With scalar-relativistic r2SCAN, we obtain for a two-atom system of uncharged Mg and Ru in free space (lowest electronic state found) a HOMO energy at 0.2 Å of -3.65 eV, a HOMO energy at 0.25 Å of -3.51 eV, a HOMO energy at 0.3 Å of -3.42 eV, a HOMO energy at 0.35 Å of -3.66 eV, a HOMO energy at 0.4 Å of -3.77 eV and a HOMO energy at 0.45 Å of -5.45 eV.

Calculations on a two-atom system of uncharged Ne and Lu in free space (lowest electronic state found) with scalar-relativistic r2SCAN yield a HOMO energy at 0.25 Å of -3.11 eV, a HOMO energy at 0.3 Å of -3.35 eV, a HOMO energy at 0.35 Å of -4.36 eV, a HOMO energy at 0.4 Å of -5.44 eV, a HOMO energy at 0.45 Å of -4.56 eV and a HOMO energy at 0.5 Å of -3.80 eV.

With scalar-relativistic r2SCAN, we obtain for an isolated pair of neutral Ti and Mo atoms (lowest electronic state found) a HOMO energy at 0.25 Å of -5.66 eV, a HOMO energy at 0.3 Å of -5.50 eV, a HOMO energy at 0.35 Å of -4.54 eV, a HOMO energy at 0.4 Å of -5.04 eV, a HOMO energy at 0.45 Å of -4.18 eV and a HOMO energy at 0.5 Å of -3.68 eV.

Calculations on a two-atom system of uncharged Sr and Cs in free space (lowest electronic state found) with scalar-relativistic r2SCAN yield a HOMO energy at 1.4 Å of -3.30 eV, a HOMO energy at 1.5 Å of -2.72 eV, a HOMO energy at 1.6 Å of -2.60 eV, a HOMO energy at 1.8 Å of -2.03 eV, a HOMO energy at 2 Å of -2.10 eV and a HOMO energy at 2.2 Å of -1.99 eV.

With scalar-relativistic r2SCAN, we obtain for a two-atom system of uncharged Zn and Rh in free space (lowest electronic state found) a HOMO energy at 0.3 Å of -4.75 eV, a HOMO energy at 0.35 Å of -4.65 eV, a HOMO energy at 0.4 Å of -5.76 eV, a HOMO energy at 0.45 Å of -4.88 eV, a HOMO energy at 0.5 Å of -4.70 eV and a HOMO energy at 0.6 Å of -4.70 eV.

Calculations on a two-atom system of uncharged Cl and Co in free space (lowest electronic state found) with scalar-relativistic r2SCAN yield a HOMO energy at 0.5 Å of -5.31 eV, a HOMO energy at 0.6 Å of -6.08 eV, a HOMO energy at 0.7 Å of -6.17 eV, a HOMO energy at 0.8 Å of -5.87 eV, a HOMO energy at 0.9 Å of -5.54 eV and a HOMO energy at 1 Å of -4.98 eV.

Calculations on a two-atom system of uncharged P and Y in free space (lowest electronic state found) with scalar-relativistic r2SCAN yield a HOMO energy at 1.1 Å of -3.20 eV, a HOMO energy at 1.2 Å of -3.27 eV, a HOMO energy at 1.3 Å of -2.82 eV, a HOMO energy at 1.4 Å of -2.49 eV, a HOMO energy at 1.5 Å of -3.40 eV and a HOMO energy at 1.6 Å of -3.59 eV.

Calculations on a two-atom system of uncharged Be and Cs in free space (lowest electronic state found) with scalar-relativistic r2SCAN yield a HOMO energy at 0.9 Å of -3.46 eV, a HOMO energy at 1 Å of -3.39 eV, a HOMO energy at 1.1 Å of -3.32 eV, a HOMO energy at 1.2 Å of -3.27 eV, a HOMO energy at 1.3 Å of -3.23 eV and a HOMO energy at 1.4 Å of -3.20 eV.